Computed values

Ag6SiSO8 (I41/amd), Ta substituting for Ag (5-fold site), 1 in 12 by r²SCAN → cell length c 18.88 Å, ⟨d_NN⟩ (dopant site, 2-fold coordination) 1.915 Å, relative change in mean atomic volume 1.384 %